DFT results

formula; case; method; remark; result
an O vacancy near the interface of amorphous Al2O3 on amorphous In3GaZn2O8; 1.3 Å into the amorphous Al2O3 from interface 1, total charge +2, reaction: H in the O vacancy + H on a nearby anion → the vacancy + H2; hybrid DFT (HSE06); "one path at one site in one model; an end point may not be fully relaxed; may include a change elsewhere in the stack; the path dips below its start; not checked against measurements"; "forward barrier 0.09 eV; reaction energy (final less initial state) -0.29 eV"
a regular Hf-O bond near the interface of HfO2/nitrided SiO2 on Si(001); 1.1 Å into the amorphous SiO2 from interface 2, the first interface of SiO2 with HfO2, total charge 0, reaction: Hf-O + H2 → Hf-H + H-O; r2SCAN+rVV10; "one path at one site in one model; the bonds that change differ from those named; an end point may not be fully relaxed; not checked against measurements"; "forward barrier 2.55 eV; reverse barrier 0.76 eV; reaction energy (final less initial state) 1.80 eV"
near-interface Si dangling bond with three C back-bonds at Al2O3/4H-SiC(0001); 0.9 Å into the 4H-SiC from interface 1, the Si face, (0001), of 4H-SiC against Al2O3, total charge 0, reaction: Si• + H2 → Si-H + H; LC-ωPBE; "one path at one site in one model; a doubtful saddle; no saddle lies above both ends; the same calculation in HSE06 missed its lab check"; forward barrier 0.16 eV
near-interface N dangling bond with mixed back bonds (two Si, one Al) for Si3N4 on polar-oriented Al0.25Ga0.75N; 1.2 Å into the amorphous Si3N4 from interface 1, the metal face, (0001), of Al0.25Ga0.75N against Si3N4, total charge 0, reaction: N• + H2 → N-H + H; hybrid DFT (HSE06); "one path at one site in one model; the released atom ends up bonded, not free; an end point may not be fully relaxed; the start is hardly a minimum; more than one step, with one saddle converged; not checked against measurements"; forward barrier 0.00 eV
a Si dangling bond (backed by two Si and one O) near the interface of SiO2 on Si0.75Ge0.25(001) strained to Si; 0.7 Å into the Si0.75Ge0.25 from interface 2, total charge 0, reaction: Si• + H2O → Si-OH + H; LC-ωPBE; "one path at one site in one model; the released atom ends up bonded, not free; an end point may not be fully relaxed; more than one step, with one saddle converged; the path dips below its start; not checked against measurements"; forward barrier 0.21 eV
V_O defect in the interface region of a-SiO2 on a-InGaZnO4, interface model 2; 0.4 Å into the amorphous SiO2 from interface 1, total charge +1, reaction: H in the O vacancy → the vacancy + H on a nearby anion; DFT (r2SCAN); "one path at one site in one model; may include a change elsewhere in the stack; not checked against measurements"; forward barrier 3.19 eV
a Si dangling bond (backed by two Si and one Ge) near the interface of HfO2/SiO2 on Si0.75Ge0.25(001) strained to Si; 0.4 Å into the Si0.75Ge0.25 from interface 1, the upper (001) face of Si0.75Ge0.25 against SiO2, total charge +1, reaction: Si-H + H on an anion → bare Si + H2; hybrid DFT (HSE06); "one path at one site in one model; the reactants have a lower arrangement; this method missed its lab check"; "forward barrier 1.15 eV; reaction energy (final less initial state) 0.30 eV"
Si_3≡C• defect near the interface of SiO2 on the polar faces of 4H-SiC; 0.8 Å into the 4H-SiC from interface 2, the C face, (000-1), of 4H-SiC against SiO2, total charge 0, reaction: C• + H2O → C-OH + H; HISS; "one path at one site in one model; the released atom ends up bonded, not free; an end point may not be fully relaxed; the path dips below its start; not checked against measurements"; "forward barrier 3.31 eV; reaction energy (final less initial state) 2.24 eV"
near-interface Si dangling bond with two O and one Si back-bonds at SiO2 on Si(111); 1.4 Å into the amorphous SiO2 from interface 1, total charge 0, reaction: Si• + NH3 → Si-NH2 + H; HISS; "one path at one site in one model; the released atom ends up bonded, not free; an end point may not be fully relaxed; more than one step, with one saddle converged; not checked against measurements"; forward barrier 0.17 eV
V_O defect in the interface region of a-HfO2 on a-InGaZn4O7; 6.7 Å into the amorphous InGaZn4O7 from interface 1, total charge 0, reaction: the O vacancy + H2 → 2 H on its cations; r2SCAN+rVV10; "one path at one site in one model; not checked against measurements"; "forward barrier 1.48 eV; reverse barrier 0.70 eV; reaction energy (final less initial state) 0.79 eV"
Si DB backed by three Si atoms near the Si(001)/Al2O3 interface; 0.9 Å into the Si from interface 1, the upper (001) face of Si against Al2O3, total charge 0, reaction: Si-H → H in one of that atom's back bonds; RPBE; "one path at one site in one model; the same calculation in HSE06 missed its lab check"; "forward barrier 1.58 eV; reverse barrier 0.66 eV; reaction energy (final less initial state) 0.91 eV"
regular Si-Si bond near the Si4O5N2/Si(001) interface; 0.1 Å into the amorphous Si4O5N2 from interface 2, total charge 0, reaction: Si-Si + H2 → Si-H + H-Si; r2SCAN+rVV10; "one path at one site in one model; more than one step, with one saddle converged; not checked against measurements"; "forward barrier 2.07 eV; reverse barrier 0.94 eV"
V_O defect in the interface region of a-HfO2 on a-InGa3Zn2O8; 0.7 Å into the amorphous InGa3Zn2O8 from interface 2, total charge +1, reaction: H in the O vacancy → the vacancy + H on a nearby anion; HISS; "one path at one site in one model; may include a change elsewhere in the stack; not checked against measurements"; forward barrier 1.31 eV
intact Zn–O bond near the amorphous Al2O3/amorphous InGaZn4O7 interface; 0.2 Å into the amorphous Al2O3 from interface 1, total charge 0, reaction: Zn-O + H2 → Zn-H + H-O; r2SCAN+rVV10; "one path at one site in one model; not checked against measurements"; "forward barrier 1.63 eV; reverse barrier 0.37 eV; reaction energy (final less initial state) 1.26 eV"
V_O defect in the interface region of a-HfO2 on a-Al2O3; 0.1 Å into the amorphous Al2O3 from interface 1, total charge +1, reaction: H in the O vacancy → the vacancy + H on a nearby anion; DFT (r2SCAN); "one path at one site in one model; not checked against measurements"; "forward barrier 2.15 eV; reverse barrier 0.05 eV; reaction energy (final less initial state) 2.10 eV"
regular Si-N bond near the interface of Si3N4 on Si(001); 0.5 Å into the Si from interface 1, total charge 0, reaction: Si-N + H2O → Si-OH + H-N; DFT (r2SCAN); "one path at one site in one model; the start is hardly a minimum; not checked against measurements"; "forward barrier 0.01 eV; reaction energy (final less initial state) -0.61 eV"